{"formula": "orthorhombic NaSiB₆", "sg": "Cmcm", "xc": "r2SCAN+rVV10", "net magnetization [μB/atom]": 0.00}
{"formula": "tetragonal MgGa₂GeP₄", "sg": "I4̄2m", "xc": "r²SCAN", "remark": "with a line 87% as strong at 342 cm⁻¹", "wavenumber of the strongest IR band [cm⁻¹]": 384}
{"formula": "orthorhombic InGe₂P", "sg": "Pmn2₁", "xc": "r²SCAN", "electronic part of the relative permittivity at the r²SCAN level": 13.50}
{"formula": "orthorhombic ZnBeP₂ON₄", "sg": "Cmc2₁", "case": "(0 0 1)-oriented surface", "xc": "r²SCAN", "remark": "may be polar", "surface energy per unit area [J/m²]": 1.82}
{"formula": "Ga2Al2Hf3Sn2O16", "sg": "C2/m", "xc": "r²SCAN", "shear elastic modulus [GPa]": 84, "Young's modulus of elasticity [GPa]": 218}
{"formula": "rhombohedral KGeSb", "sg": "R3m", "xc": "r2SCAN+rVV10", "computed energy band gap [eV]": 0.61}
{"formula": "orthorhombic CuBS₂", "sg": "Pna2₁", "xc": "r²SCAN", "enthalpy of formation [eV atom⁻¹]": -0.44}
{"formula": "trigonal rubidium cobalt platinum telluride (Rb₂Co₂PtTe₆)", "sg": "P3̄1m", "xc": "r²SCAN", "electronic part of the relative permittivity at the r²SCAN level": 12.69}